{"formula": "clean (0001) surface of ruthenium", "case": "tetrakis(dimethylamido)titanium adsorbed on a full inhibitor layer of butanethiol (bound by BuSH → C4H9S* + ½ H2; 5.7 per nm²), less one molecule per cell,, simulation cell cross-section 1.57 nm²", "xc": "r2SCAN+rVV10", "remark": "not checked against measurements", "adsorption energy for molecular (undissociated) adsorption, negative if favorable [eV]": -0.63}
{"formula": "additional aluminum atom in the amorphous La₂Si₂O₇ matrix", "case": "q = +2, average of the lowest-energy sites of the cells", "xc": "DFT (r2SCAN)", "remark": "a learned potential made the glass; charge or spin leaves the guest in some cells", "Bader effective charge of Al, positive for electron loss [e]": 2.25, "total magnetic moment [μ_B]": 1}
{"formula": "the gas-phase dissociation ZnMe(NSi2H6) → ZnMe + NSi2H6", "xc": "r2SCAN-D4//ωB97X-D3(BJ)", "remark": "not checked against measurements", "BDE(0 K) [eV]": 3.87}
{"formula": "a-Al₂O₃/a-InGaZnO₄ stack", "case": "O atom (bonded to 1 Ga at 1.87 Å, 2 Zn at 2.04 to 2.17 Å and 1 In at 2.17 Å; 3.5 Å from the defect's centre; 4.1 Å into the amorphous InGaZnO4 from the interface) at interstitial H (charge +1; 4.7 Å into the amorphous InGaZnO4 from the interface) in a stack", "xc": "r2SCAN ΔSCF on HSE06 geometries", "remark": "atoms' shifts narrowly missed their lab check; one small model of the interface; includes a wider rearrangement of the stack; not converged with the cell's size", "O 1s binding energy shift relative to the average inside the defect-free amorphous InGaZnO₄ [eV]": 1.02}
{"formula": "α-cristobalite SiO₂(101) surface with 4.9 single silanol groups per nm²", "case": "surface O atom (bonded to H and Si, and to Mg of the adsorbate; 0.1 Å below the adsorbate-free surface's top heavy atom) beside the adsorbed product of the step Mg-O-H* + Hf(NMe2)4 → Mg-O-Hf(NMe2)3* + HNMe2 (earlier: MgCp2 binds at O-H and loses Cp as CpH, then H2O replaces the grafted group's Cp with OH, releasing CpH), 0.61 nm⁻² coverage", "xc": "HSE06 ΔSCF on r2SCAN+rVV10 geometries", "remark": "its lab check passed, but had no case like this; the product may have lower forms", "EB(O 1s) (adsorbate-free surface E_vac = 0, calibrated to one experimental line) [eV]": 539.58, "oxygen 1s core-electron binding energy shift (ΔCEBE) from the same level in the substrate [eV]": 1.63}
{"formula": "α-germanium", "case": "S_Ge–N_Ge, at the measured lattice, charge +1, C3v symmetry, local vibrational mode: the only one, 2-fold degenerate", "xc": "DFT (PBEsol)", "harmonic vibrational frequency (64-site supercell, single k-point) [cm⁻¹]": 574}
{"formula": "amorphous MoO3 with 4.1 OH per nm² (a model of molybdenum's native oxide)", "case": "reaction OH* + BuPO3H2 → O2P(OH)Bu* + H2O (BuPO3H2 = butylphosphonic acid), 1.46 nm² cell, gas at 10 Pa", "xc": "transition-state theory on optB88-vdW//r2SCAN+rVV10", "remark": "not checked against measurements; one patch of a glass that a learned potential made; the path is probably at a poor site", "EA (Arrhenius) for volatile product desorption at 250 °C [eV]": 1.04, "base-10 logarithm of the product desorption rate constant in s⁻¹ at 250 °C": 7.0}
{"formula": "Si–Sn bond oxidation in Si(OH)₃-SnH₃ (SiGeSn model cluster) by aqueous HO₂⁻", "case": "stepwise oxidative pathway, 1 M etchant, 3 added explicit waters", "xc": "LC-ωPBE-D3(BJ)/SMD//B3LYP-D4", "remark": "this method missed its lab check", "activation free energy at 25 °C (largest rise from the reactants or any earlier minimum) [kJ/mol]": 43.1, "log10 of the Eyring rate constant per bond (s⁻¹) at 25 °C and 1 M etchant": 5.3}